Q: What does optB88-vdW give for neutral antisite Sn on the Se sublattice (Sn(Se)) in SnPt2Se6 [No. 148] (supercell size: 36 atoms)?
A: The N(E) within ~0.4 eV of E_F is 0.234 states/eV per atom.

Task: estimate the vdW-DF result for a neutral Ir vacancy defect (Vac(Ir)) in SrIrP [No. 198] (supercell size: 24 atoms).
Answer: N(E) within ~0.4 eV of E_F 0.308 states/eV per atom

Q: What does PBEsol give for YRe2SiC [Cmcm]?
A: The N(E) within ~0.4 eV of E_F is 0.488 states/eV per atom.

Q: What does PBEsol give for Pt3Au [No. 65]?
A: The N(E) within ~0.4 eV of E_F is 1.083 states/eV per atom.

Q: What does r²SCAN give for Ni2ZnO4 [No. 88]?
A: The N(E) within ~0.4 eV of E_F is 0.351 states/eV per atom, the DOS spin polarization near E_F is 99.97 % and the largest local spin magnetic moment μ_spin is 0.908 μ_B.

Task: estimate the PBEsol result for neutral antisite Ta on the Ti sublattice (Ta(Ti)) in TiTaSi4 [No. 38] (supercell size: 30 atoms).
Answer: N(E) within ~0.4 eV of E_F 0.428 states/eV per atom

Task: estimate the PBEsol result for Ni6MnSe8 [Fm-3m].
Answer: N(E) within ~0.4 eV of E_F 0.841 states/eV per atom, DOS spin polarization near E_F 3.68 % and largest local spin magnetic moment μ_spin 3.069 μ_B

Q: What does r²SCAN give for a Mn atom occupying a Fe lattice site (Mn(Fe)) in tetragonal Fe2B (1 out of 16)?
A: The N(E) within ~0.4 eV of E_F is 0.480 states/eV per atom, the DOS spin polarization near E_F is -40.35 %, the total magnetic moment per cell is 37.38 μ_B and the largest local spin magnetic moment μ_spin is 2.780 μ_B.

Q: What does rSCAN give for a Mg atom occupying a Hf lattice site (Mg(Hf)) in AlB2-type HfB2 [No. 191] (dopant: Mg, 25%)?
A: The N(E) within ~0.4 eV of E_F is 0.136 states/eV per atom.

Q: What does r²SCAN give for a neutral Hf-on-Ta antisite in HfTaC2 [P4/mmm] (32-atom cell)?
A: The N(E) within ~0.4 eV of E_F is 0.203 states/eV per atom.

Q: What does PBE give for N substituting for C (next to 3 Si and 1 Ta) in TaSiC2 [P3m1] (under +4.5% of biaxial strain in the (0001) plane (on the ordered crystal's own axes), 5.56% N)?
A: The N(E) within ~0.4 eV of E_F is 0.408 states/eV per atom.

Q: What does r2SCAN+rVV10 give for a Bi atom occupying a Mo lattice site (Bi(Mo)) in MoVSe4 [No. 187] (1 out of 4)?
A: The N(E) within ~0.4 eV of E_F is 0.410 states/eV per atom, the DOS spin polarization near E_F is 3.48 %, the total magnetic moment per cell is 5.452 μ_B and the largest local spin magnetic moment μ_spin is 1.208 μ_B.

Task: estimate the PBE result for a neutral Ni vacancy defect (Vac(Ni)) in SrNi2As2 [No. 139] (+1.2% biaxial epitaxial strain on (001) (ordered-phase indexing), 25-atom simulation cell).
Answer: N(E) within ~0.4 eV of E_F 0.629 states/eV per atom

Task: estimate the PBEsol result for a neutral C vacancy defect (Vac(C)) in TiHfCN [No. 166] (supercell size: 32 atoms).
Answer: N(E) within ~0.4 eV of E_F 0.316 states/eV per atom

Q: What does PBE+D3(BJ) give for Mn2FeO6 [Cmce] (remark: not the ground state; doubtful)?
A: The N(E) within ~0.4 eV of E_F is 0.379 states/eV per atom and the DOS spin polarization near E_F is -90.80 %.

Q: What does PBEsol give for a Pb atom occupying an In lattice site (Pb(In)) (next to 6 Te) in In2GaTe2Se [No. 156] (dopant: Pb, 12.5%)?
A: The N(E) within ~0.4 eV of E_F is 0.415 states/eV per atom.

Task: estimate the PBEsol result for ordered Ta0.5Nb0.5Co2 [No. 216].
Answer: N(E) within ~0.4 eV of E_F 1.453 states/eV per atom and DOS spin polarization near E_F -5.20 %

Task: estimate the r2SCAN+D3(BJ) result for a neutral V-on-Mo antisite in MoVS2Te2 [P3m1] (24-atom cell).
Answer: N(E) within ~0.4 eV of E_F 0.357 states/eV per atom, DOS spin polarization near E_F -10.63 %, total magnetic moment per cell 4.073 μ_B and largest local spin magnetic moment μ_spin 0.886 μ_B

Q: What does PBE give for a N atom occupying an O lattice site (N(O)) (next to 1 Nb and 2 W) in WNbO4 [No. 65] (dopant: N, 25%)?
A: The N(E) within ~0.4 eV of E_F is 0.496 states/eV per atom.

Q: What does r²SCAN give for a neutral O interstitial (O(i)) in LaPd2Sb2 [No. 129] (supercell size: 30 atoms)?
A: The N(E) within ~0.4 eV of E_F is 0.402 states/eV per atom.

Task: estimate the SCAN result for a neutral Mo vacancy in γ-MoC [P-6m2] (36-atom cell).
Answer: N(E) within ~0.4 eV of E_F 0.283 states/eV per atom

Q: What does PBE give for a Sc atom occupying a Zr lattice site (Sc(Zr)) in ZrNbSi2 [No. 26] (dopant: Sc, 12.5%)?
A: The N(E) within ~0.4 eV of E_F is 0.472 states/eV per atom.

Task: estimate the r²SCAN result for a neutral Al-on-Ni antisite in CoNiAl2 [P21] (32-atom cell).
Answer: N(E) within ~0.4 eV of E_F 0.573 states/eV per atom

Task: estimate the r²SCAN result for Al substituting for Si in Ge5SiC2 [R3m] (1 in 4).
Answer: N(E) within ~0.4 eV of E_F 0.131 states/eV per atom